Calculated properties

PBE+D3(BJ) run on monoclinic InNbSe2Te2 in P2/m, Cl dopant on a Te site, site fraction 1/8 finished: substitution energy = -1.10 eV
optB86b-vdW run on Mo2SSe2Te in P3m1, Sb substituting for Te, under +1.6% of biaxial strain in the (0001) plane, 1 in 4 (remark: doubtful: it includes the strain energy of another functional's geometry) finished: substitution energy = 1.01 eV
PW91 run on C14 CaMg2, Sc dopant on a Ca site, site fraction 1/12 (remark: doubtful: it includes the strain energy of another functional's geometry) finished: substitution energy = 0.67 eV
PET-OMat-S (machine-learned potential) run on rhombohedral LaYO3 in R32, Sr dopant on an Y site, site fraction 1/6 finished: substitution energy = 3.58 eV
SCAN run on t-ZrO2, Ta dopant on a Zr site, site fraction 1/8 (remark: doubtful: it includes the strain energy of another functional's geometry) finished: substitution energy = 3.73 eV
PET-OMAD-S (machine-learned potential) run on BiTe in P-3m1, I substituting for Te (site 3 of 3), 1 in 18 (remark: doubtful: it includes the strain energy of another functional's geometry) finished: substitution energy = -0.04 eV
SevenNet-l3i5 (machine-learned potential) run on rhombohedral Ga7Te10 in R32, Sn dopant on a Ga site (site 1 of 3), site fraction 1/14 finished: substitution energy = 0.44 eV
LDA run on cubic MgCo2S4 in Fd-3m, As dopant on a S site, site fraction 1/16 (remark: doubtful: it includes the strain energy of another functional's geometry) finished: substitution energy = 1.77 eV
PBE run on trigonal In2GaAs3 in P3m1, Cd dopant on an In site (site 1 of 2), site fraction 1/8 (remark: doubtful) finished: substitution energy = 0.73 eV
r2SCAN+rVV10 run on monoclinic ordered Ni2Ge0.25Si0.75 in Pm, Zn dopant on a Ni site (site 5 of 8), site fraction 1/16 (remark: doubtful: it includes the strain energy of another functional's geometry) finished: substitution energy = 1.29 eV
PBE run on bcc W, substitutional Ti impurity, site fraction 1/32 finished: substitution energy = -0.77 eV
r2SCAN+SOC run on hexagonal NbMoS2Se2 in P-6m2, As dopant on a Se site, site fraction 1/8 (remark: doubtful: it includes the strain energy of another functional's geometry) finished: substitution energy = 1.75 eV